First-principles data

| Crystal | Symmetry | Case | Method | Remark | Result |
|---|---|---|---|---|---|
| loss of H⁺ and 2 H₂O from [WO₂(H₃SiO₄)(OH)(H₂O)₂] to form [WO₃(H₃SiO₄)]⁻ in water | - | ligand, in any protonation state: silicate | r2SCAN-D4/SMD//B3LYP-D4 with no outer waters and a literature proton hydration energy | the same calculation in ωB97M-V/SMD missed its lab check; the method's mean absolute error on like measurements is 4.0 log units | acidity constant pK_a at 25 °C 2.5 |
| aluminum substituting for cobalt at the Σ3 (112)[1-10] symmetric tilt grain boundary in fluorite CoSi₂ | - | substituting for Co 1.1 Å from the boundary plane, one solute atom per 1.04 nm² | r2SCAN | not checked against measurements | energy of the segregated solute minus that of the solute on a substitutional site in bulk CoSi₂ -0.59 eV |
| the gas-phase ligand exchange NbBr5 + Al(C2H5)3 → Nb(C2H5)Br4 + Al(C2H5)2Br | - | - | transition-state theory with Eckart tunneling on ωB97M-V//ωB97X-D3(BJ) | not checked against measurements; overstated, as the saddle lies below the reactants | log₁₀ reaction probability per collision (100 °C, high-pressure limit) 0.0; log₁₀ reaction probability per collision (200 °C, high-pressure limit) -0.1; log₁₀ reaction probability per collision (300 °C, high-pressure limit) -0.7; log₁₀ reaction probability per collision (400 °C, high-pressure limit) -1.5 |
| amorphous In-Ga-Zn-O (In:Ga:Zn = 1:2:1) | - | O atom (bonded to 2 Ga and 1 Zn; 2.77 Å from the defect) at interstitial H (charge -1; as H on metal; nearest metals Zn at 1.7 Å, Ga at 1.9 Å, Ga at 2.5 Å, Ga at 2.8 Å and Zn at 3.1 Å) | r2SCAN | such values missed their lab check; a learned potential made the glass; usually not the lowest form at this charge; includes a lasting rearrangement of the glass | oxygen-17 quadrupolar coupling C_Q 5.16 MHz; ηQ 0.73 |
| gas-phase dissociation GeCl2(OiPr) → GeCl2 + OiPr | - | - | r2SCAN-D4//ωB97X-D3(BJ) | not checked against measurements | ΔE_diss(0 K) 1.81 eV |
| c-Si | - | carbon–hydrogen defect pair (C_Si–Hᵢ), net spin 1 μB at charge 0 and 0 μB at charge -1 | r2SCAN | one charge would lose its carrier to a band; such barriers missed their lab check, and real ones can be far lower | electron capture barrier Eb (classical, CCD, initial charge state q = 0) 0.05 eV; Eb (Marcus), electron capture, q = 0 0.05 eV; activation barrier for capture of a hole at charge -1, Marcus model 2.33 eV |
| m-ZrO₂(-111) hydroxylated with 4.5 bridging OH nm⁻² | - | reaction O-[C4H12NSi]* + Zr(NMe2)4 → O-Zr(NMe2)3* + [C4H12NSi]NMe2* (Zr(NMe2)4 = tetrakis(dimethylamido)zirconium) at a full inhibitor layer of bis(dimethylamino)dimethylsilane (bound by SiMe2(NMe2)2 + H* → SiC4H12N* + C2H7N; 2.3 per nm²), less one molecule per cell,, 1.33 nm² cell, gas at 10 Pa | transition-state theory on rev-vdW-DF2//r2SCAN+rVV10 | not checked against measurements; an unconfirmed saddle; other bonds change too; the product can fall back, so it assumes a further step that takes 1 s; with estimated vibrations | log10 of the site-normalized net reaction rate in s⁻¹ at 150 °C, with competing channels neglected -35.6; log10 of the site-normalized net reaction rate in s⁻¹ at 250 °C, with competing channels neglected -30.4; log10 of the site-normalized net reaction rate in s⁻¹ at 350 °C, with competing channels neglected -27.3 |
| Nb | Im-3m | H trapped at a vacancy | PBEsol on rescaled r2SCAN geometries | not checked against measurements | base-10 logarithm of the number of vacancies per host atom needed to bind half of the hydrogen atoms at 100 °C -6.2; base-10 logarithm of the number of vacancies per host atom needed to bind half of the hydrogen atoms at 400 °C -3.6; base-10 logarithm of the number of vacancies per host atom needed to bind half of the hydrogen atoms at 800 °C -2.5 |
| O-deficient, Mg-doped monoclinic Hf₀.₅Zr₀.₅O₂ (P21/c), 3.12% of cation sites holding Mg and 1.56% of O sites empty for charge neutrality | - | stress-free, one quasi-random Zr16Hf15MgO63 cell | r2SCAN | - | one third of the trace of the static dielectric tensor at fixed strain 18.6; smallest principal static relative permittivity, strain-clamped 15.5; intermediate principal static κ at fixed strain 19.4; highest principal component of the static clamped-strain permittivity 20.8 |
| anatase TiO₂ | I4₁/amd | iron-for-titanium substitution, charge +1, spin 3/2, about D2d symmetry | PBEsol on HSE06 geometries | a lower, rearranged state exists | total spin population on the Fe atoms 2.28 electrons; total spin population on the O atoms 0.66 electrons; total spin population on the Ti atoms 0.07 electrons |
| bare Cu(100) substrate | - | ordered monolayer of the phosphonic acid C10H6F17O3P (R-PO(OH)2 → RPO3* + H2, R = 1H,1H,2H,2H-perfluorodecyl) | optB88-vdW on rev-vdW-DF2 geometries | this kind of calculation missed its lab check | most stable coverage by energy per molecule (among 2.25, 2.63 and 3.16) 3.16 molecules/nm² |
| the aqueous cleavage of the B-O bond of [B(OH)F2-OSiH3]⁻ (a cluster model of borosilicate glass) by HF with H3O⁺ | - | 3 further explicit waters, etchant at 1 mol/L, its parts already together, dissociative path | ωB97M-V/SMD//B3LYP-D4 | this method missed its lab check; the change with temperature is unreliable | activation free energy at 80 °C (largest rise from the reactants or any earlier minimum) 47.4 kJ/mol; base-10 logarithm of the per-bond Eyring rate in s⁻¹ at 80 °C and a pre-associated etchant concentration of 1 mol L⁻¹ 5.9 |